DFT results

r2SCAN predicts that tetragonal Cu6PtRh [P4/mmm] has an average QTAIM atomic volume of Rh of 15.6 Å³, an average QTAIM atomic volume of Pt of 17.6 Å³ and an average QTAIM atomic volume of Cu of 10.9 Å³.
r2SCAN+U gives monoclinic TcFe2Sr3O9 [C2/m] a technetium site moment of -0.50 Bohr magnetons.
r2SCAN gives HfTiPt2 [Amm2] a theoretical bandgap energy of 0.00 eV.
r2SCAN+rVV10 gives Rb2NaGeBr5 [Cmc21] a mean atomic volume of 33.0 A^3/atom.
r2SCAN gives La3RhPd2In3 [P-62m] a lanthanum electric field gradient (Vzz) of 5.95 ×10²¹ V/m², a (Vxx − Vyy)/Vzz at the La site of 0.17, a modulus of the lanthanum nuclear quadrupole coupling e²Qq/h of 29.7 MHz, a highest NQR transition frequency for La of 6.34 MHz, a rhodium electric field gradient (Vzz) of 1.84 ×10²¹ V/m² and a (Vxx − Vyy)/Vzz at the Rh site of 0.00.
r2SCAN gives tetragonal CoFe2Cr [P4/mmm] a cobalt electric field gradient (Vzz) of 1.31 ×10²¹ V/m², a (Vxx − Vyy)/Vzz at the Co site of 0.00, a modulus of the cobalt nuclear quadrupole coupling e²Qq/h of 13.3 MHz and a highest NQR transition frequency for Co of 2.85 MHz.
r2SCAN+rVV10 predicts that monoclinic C9H13Cl2NO2 [P21] has a mean atomic volume of 9.4 A^3/atom.
r2SCAN predicts that Nb12ZnIn3 [Pmmm] has a Nb 4d electron count per atom (filled states) of 4.3, a DOS-weighted average of E − EF over occupied Nb 4d states of -1.79 eV, a Zn 3d electron count per atom (filled states) of 9.9, a DOS-weighted average of E − EF over occupied Zn 3d states of -7.02 eV, an In 5s electron count per atom (filled states) of 1.0 and a DOS-weighted average of E − EF over occupied In 5s states of -6.55 eV.
r2SCAN gives tetragonal InRh4Sc5 [P4/mmm] an interband contribution to ε2 at 0.5 eV of 79, an interband contribution to ε2 at 0.75 eV of 59, an interband contribution to ε2 at 1 eV of 35, an interband contribution to ε2 at 1.25 eV of 24, an interband contribution to ε2 at 1.5 eV of 17 and an interband contribution to ε2 at 2 eV of 13.
r2SCAN gives Mn2VGa [P4/mmm] a CIELAB lightness L* of 76, an a* (CIELAB colour) of 2, a b* coordinate in CIELAB colour space of -1 and a C*ab of 2.
r2SCAN gives LaAu2ZnAl2 [P-3m1] a lanthanum electric field gradient (Vzz) of -2.84 ×10²¹ V/m², a (Vxx − Vyy)/Vzz at the La site of 0.00, a modulus of the lanthanum nuclear quadrupole coupling e²Qq/h of 14.2 MHz, a highest NQR transition frequency for La of 3.04 MHz, a zinc electric field gradient (Vzz) of -0.51 ×10²¹ V/m² and a (Vxx − Vyy)/Vzz at the Zn site of 0.00.
r2SCAN+U gives cubic Cu3B7O13I boracite an I 5p electron count per atom (filled states) of 5.6 and an I 5p-band center vs. VBM (occupied states) of -0.92 eV.